DFT results

[GGA-PBEsol] tetragonal CoPd2RuSi2 (P-4m2) (remark: doubtful: the cell and its end members may not have kept one structure): ΔE_mix vs. P4/nmm CoPdSi and P4/nmm RuPdSi = -5.235 meV per atom